Simulation summary

compound & symmetry & system & experimental value & theory & remark & total (electronic + ionic) dielectric constant \\
\hline
Ca$_{2}$SiSe$_{2}$S$_{2}$ & Cc, monoclinic & - & - & r²SCAN & - & 11.9 \\
YMg$_{2}$SbO$_{6}$ & R3, rhombohedral & - & - & GGA-PBEsol & - & 12.4 \\
LaAgO$_{2}$ & P6$_{3}$/mmc, hexagonal & - & - & r2SCAN+D3(BJ)-ATM & - & 11.3 \\
ecandrewsite (zinc metatitanate) & - & (0001) biaxial strain, ε = +2.4% & unstrained ZnTiO3 (ilmenite, R-3): static permittivity 19 (ceramic, microwave, 10 GHz) & r2SCAN+D3(BJ)-ATM & - & 28.4 \\
NaTlCdSe$_{2}$ & C2/m, monoclinic & - & - & GGA-PBEsol & doubtful & 17.1 \\
PNS & I2$_{1}$2$_{1}$2$_{1}$, orthorhombic & - & - & r²SCAN & - & 8.1 \\
CdY$_{4}$Se$_{7}$ & Cm, monoclinic & - & - & r²SCAN & - & 20.8 \\
ceria (CeO2) & Fm-3m & -4.5% biaxial strain in the (110) plane, other dimensions held & unstrained CeO2 (Fm-3m): static permittivity 21.2 & GGA-PBEsol & - & 22.0 \\
Ba3SrCd2S6 & Cm & - & - & r²SCAN & - & 14.7 \\
monoclinic Ga2S3 & Cc & at 4 GPa & Ga2S3 (γ, F-43m) at ambient pressure: static permittivity 7.5 (298 K, infrared reflectivity) & GGA-PBEsol & - & 10.9 \\
Ba$_{2}$TeH$_{2}$ & P$\bar{3}$m1, trigonal & pressure: 8 GPa & - & r²SCAN & - & 8.9 \\
Tl$_{3}$VS$_{4}$ (thallium vanadium sulfide) & I$\bar{4}$3m, cubic & - & - & GGA-PBEsol & - & 22.0 \\
LiZrIrSn & F$\bar{4}$3m, cubic & - & - & AM05 & - & 27.4 \\
ordered Mg$_{0.5}$Cd$_{0.25}$Hg$_{0.25}$S$_{0.5}$Se$_{0.5}$ & Pmm2, orthorhombic & - & - & r2SCAN+D3(BJ) & - & 9.7 \\
MgZnHfO4 & Cm & - & - & r2SCAN+D3(BJ)-ATM & - & 15.9 \\
Al$_{2}$Si$_{2}$S$_{5}$O & Cm, monoclinic & - & - & GGA-PBEsol & - & 11.7 \\
GaSc$_{2}$In$_{3}$N$_{6}$ & P3m1, trigonal & - & - & GGA-PBEsol & - & 47.4 \\
Ba$_{4}$Hf$_{3}$O$_{10}$ & I4/mmm, tetragonal & pressure: 8 GPa & - & r²SCAN & - & 26.1 \\
CsRbSbF5 & Amm2 & -0.8% biaxial strain in the (100) plane & - & r²SCAN & - & 7.2 \\
NaSr$_{2}$O$_{6}$I & R$\bar{3}$, rhombohedral & - & - & PBEsol+D3(BJ) & - & 12.5 \\
ScGa2N3 & Imm2 & on the lattice of ScIn2N3 & - & GGA-PBEsol & - & 16.7 \\
NaBiTi$_{2}$O$_{6}$ (BNT) & P4mm, tetragonal & - & Bi0.5Na0.5TiO3 (alloy, R3c): static permittivity 302.6 (ceramic, at 1 kHz) & r2SCAN+D3(BJ)-ATM & - & 34.1 \\
LuMgPO & R-3m & - & - & GGA-PBEsol & - & 16.5 \\
KBe2BO3F2 & R32 & - & - & r2SCAN+D3(BJ) & - & 5.0 \\